[MACE-MPA-0 (machine-learned potential)] Ta2Ti3C2N3 in P-6m2 (remark: without LO-TO splitting): highest phonon wavenumber at q = 0 (without LO–TO splitting) = 592 cm-1